Simulation summary

Within optB88-vdW//rev-vdW-DF2, the reaction NHN* → N2* + H* on Mo(111) (remark: the same calculation in rev-vdW-DF2 missed its lab check) is found to have an activation barrier from the adsorbed reactant of 0.82 eV.
the reaction Ru(tmm)(CO)3* → Ru(tmm)(CO)2* + CO* on Ru(0001) precovered with 7.5 NH per nm² (1.59 nm² cell, tmm: trimethylenemethane) was studied in rev-vdW-DF2 (remark: this method missed its lab check on clean surfaces' barriers; the barrier may be too high, as the path starts above the reactants' lowest state; an earlier saddle may be higher), where its activation barrier from the adsorbed reactant equals 0.61 eV and its energy of the transition state relative to the gas-phase reactant equals -2.04 eV.